{"compound": "scandium monoantimonide (11-20) surface", "space_group": "P63/mmc, no. 194", "system": "10.2 Å film", "method": "r2SCAN+SOC", "work function Φ [eV]": 4.33}
{"compound": "Ti4WGe3", "space_group": "I4/mcm", "system": "(101) surface, 11.3 Å film", "method": "optB88-vdW", "work function Φ [eV]": 4.12}
{"compound": "Co5Cr (100) surface", "space_group": "C2/m, no. 12", "system": "3.7 Å film", "method": "PBEsol+SOC", "remark": "doubtful", "work function Φ [eV]": 4.63}
{"compound": "GaRuMg (100) surface", "space_group": "Amm2, no. 38", "system": "6.3 Å film", "method": "HSE06", "work function Φ [eV]": 4.33}
{"compound": "Pt4S2Se3Te3", "system": "Bi substituting for Te (site 1 of 3) in a sheet, 1 in 6", "method": "rVV10", "remark": "doubtful", "work function Φ [eV]": 4.71}
{"compound": "CuSr (11-20) surface", "space_group": "R-3m, no. 166", "system": "8.5 Å film", "method": "GGA-PBEsol", "work function Φ [eV]": 2.89}
{"compound": "ReTe2", "system": "(001) film, about 13 Å thick, with Se for the outermost Te", "method": "LDA", "work function Φ [eV]": 5.07}
{"compound": "NiCoFe3 (110) surface", "space_group": "P4mm, no. 99", "system": "6.9 Å film", "method": "vdW-DF-C09", "work function Φ [eV]": 4.47}
{"compound": "Zn4AuPt3 (110) surface", "space_group": "P4/mmm, no. 123", "system": "10.1 Å film", "method": "r2SCAN+SOC", "work function Φ [eV]": 4.79}
{"compound": "BiSn4In10 (100) surface", "space_group": "I4/m, no. 87", "system": "11.2 Å film", "method": "GGA-PBEsol", "work function Φ [eV]": 4.14}
{"compound": "ZnRhCa (010) surface", "space_group": "Pnma, no. 62", "system": "8.7 Å film", "method": "r²SCAN", "work function Φ [eV]": 3.39}
{"compound": "FeTaB4 (11-20) surface", "space_group": "P6/mmm, no. 191", "system": "7.7 Å film", "method": "r2SCAN+rVV10", "remark": "doubtful: the cells may be in different spin or electronic states, so their differences needn't come from the stated change", "work function Φ [eV]": 4.69}
{"compound": "Hf4C3N (110) surface", "space_group": "P4/mmm, no. 123", "system": "11.4 Å film", "method": "SOGGA", "work function Φ [eV]": 3.43}
{"compound": "Ru2Co3Ni", "space_group": "P3m1", "system": "(11-20) surface, 7.8 Å film", "method": "r²SCAN", "work function Φ [eV]": 4.37}
{"compound": "SnZn2Sc2 (100) surface", "space_group": "P4/mbm, no. 127", "system": "6.8 Å film", "method": "r2SCAN+SOC", "work function Φ [eV]": 3.52}
{"compound": "Ca3CuN2O", "space_group": "P4/mmm", "system": "(110) surface, 4.9 Å film", "method": "GGA-PBEsol", "work function Φ [eV]": 3.23}
{"compound": "Zr4C2SbS (11-20) surface", "space_group": "P-6m2, no. 187", "system": "8.5 Å film", "method": "r²SCAN", "work function Φ [eV]": 3.60}
{"compound": "AlAgRuTi (100) surface", "space_group": "I-4m2, no. 119", "system": "5.6 Å film", "method": "GGA-PBEsol", "work function Φ [eV]": 4.45}
{"compound": "Pd2RhY3Mg3 (10-10) surface", "space_group": "P-62m, no. 189", "system": "19.0 Å film", "method": "optPBE-vdW", "work function Φ [eV]": 3.29}
{"compound": "WNbB (100) surface", "space_group": "Cmcm, no. 63", "system": "9.7 Å film", "method": "BEEF-vdW", "work function Φ [eV]": 4.38}
{"compound": "Al3PdSr", "system": "(100) slab, about 13 Å thick, with Ga for the outermost Al", "method": "HSE06", "work function Φ [eV]": 3.80}
{"compound": "TaTe2", "system": "V substituting for Ta in a sheet, 1 in 12", "method": "r2SCAN+D3(BJ)-ATM", "work function Φ [eV]": 5.03}
{"compound": "dicobalt germanide (001) surface", "space_group": "P4/nmm, no. 129", "system": "11.7 Å film", "method": "GGA-PBEsol", "work function Φ [eV]": 4.62}
{"compound": "Sn3Mg6Sr2 (10-10) surface", "space_group": "P-62m, no. 189", "system": "14.9 Å film", "method": "r²SCAN", "work function Φ [eV]": 3.34}